Calculated properties

| crystal | system | functional | remark | initial-state gallium 1s core-electron binding energy minus its mean value in the film without defects [eV] | initial-state ΔBE(Ga 1s) vs. the same atom without the defect [eV] |
|---|---|---|---|---|---|
| amorphous mixed oxide of indium, gallium and zinc in the atomic proportions 2:3:1 | Ga atom (bonded to 4 O; 2.41 Å from the defect) at interstitial H (charge -1; as a hydroxyl; nearest metals Ga at 2.4 Å, Ga at 2.8 Å, Zn at 2.8 Å, In at 2.9 Å and In at 3.1 Å) | r2SCAN | not checked against measurements; a learned potential made the glass; it may ionize in a larger cell; metals trap two of the electrons, and in HSE06 such forms are almost never as stable as charge +1; includes a lasting rearrangement of the glass; without the cell's charged background, about 0.2 eV higher per unit of positive charge; with the core hole its sign may differ | 0.38 | 0.24 |
| amorphous gallium-zinc oxide (5:1 Ga:Zn) | Ga atom (bonded to 4 O; 3.55 Å from the defect) at an O vacancy (charge +2; the missing O was bonded to 3 Ga; nearest metals Ga at 2.0 Å, Ga at 2.2 Å, Ga at 2.2 Å, Ga at 3.1 Å and Ga at 3.6 Å) | r2SCAN | not checked against measurements; a learned potential made the glass; without the cell's charged background, about 0.2 eV higher per unit of positive charge; with the core hole its sign may differ | 0.43 | 0.29 |
| amorphous indium-gallium oxide (1:2 In:Ga) | Ga atom (bonded to 4 O; 3.28 Å from the defect) at an O vacancy with two H 3.5 and 4.1 Å away (charge 0; as two H on metals; the missing O was bonded to 1 In and 2 Ga; the metals nearest to the vacant site are Ga at 2.0 Å, In at 2.0 Å, Ga at 2.3 Å, In at 3.0 Å and In at 3.5 Å) | r2SCAN | not checked against measurements; a learned potential made the glass; with the core hole its sign may differ | -0.12 | -0.37 |
| amorphous In-Ga-Zn oxide (In:Ga:Zn = 2:1:3) | Ga atom (bonded to 5 O; 3.33 Å from the defect) at an O vacancy (charge 0; the missing O was bonded to 3 In and 1 Zn; nearest metals Zn at 1.9 Å, In at 1.9 Å, In at 2.1 Å, In at 2.3 Å and Ga at 3.3 Å) | r2SCAN | not checked against measurements; a learned potential made the glass; with the core hole its sign may differ | 0.23 | 0.06 |
| amorphous Ga$_2$O$_3$ (a-Ga$_2$O$_3$) | Ga atom (bonded to 4 O; to 5 O without the defect; 2.28 Å from the defect) at an O vacancy (charge 0; the missing O was bonded to 3 Ga; nearest metals Ga at 1.4 Å, Ga at 1.5 Å, Ga at 2.3 Å, Ga at 3.3 Å and Ga at 3.3 Å) | r2SCAN | not checked against measurements; a learned potential made the glass; with the core hole its sign may differ | 0.54 | 0.33 |
| amorphous indium-gallium oxide (1:5 In:Ga) | Ga atom (with a share of the trapped electrons; neighbours O at 1.91, 1.92, 1.99 and 2.01 Å; nearest metal Ga at 2.80 Å; 1.83 Å from the defect) at an O vacancy holding one H (charge -1; as H on metal; the missing O was bonded to 4 Ga; nearest metals Ga at 1.4 Å, Ga at 1.8 Å, Ga at 2.3 Å, Ga at 2.5 Å and Ga at 3.3 Å) | r2SCAN | not checked against measurements; a learned potential made the glass; it may ionize in a larger cell; metals trap two of the electrons, and in HSE06 such forms are almost never as stable as charge +1; without the cell's charged background, about 0.2 eV higher per unit of positive charge; with the core hole its sign may differ | -0.24 | 0.07 |